Computed values

## NiPdPt2 in R-3m
r2SCAN meta-GGA results
Fermi-level density of states: 0.58 per eV per atom

## Au1 Cu4 Pd1 in P2<sub>1</sub>/m, monoclinic
r2SCAN meta-GGA results
Fermi-level density of states: 0.27 per eV per atom